Simulation summary

Q: What does LAK on r2SCAN geometries give for an In atom (bonded to 5 O; 3.97 Å from the defect) at an O vacancy holding two H (charge 0; as two H on metals; the missing O was bonded to 2 In and 2 Zn; nearest metals Zn at 1.8 Å, Zn at 2.0 Å, In at 2.2 Å, Ga at 3.4 Å and Ga at 3.5 Å) in amorphous InGaZnO4 generated with a cooling rate of 270 K/ps (remark: such values missed their lab check, which had only other elements; a learned potential made the glass; includes a lasting rearrangement of the glass)?
A: The quadrupole coupling C_Q of ¹¹⁵In is 274 MHz.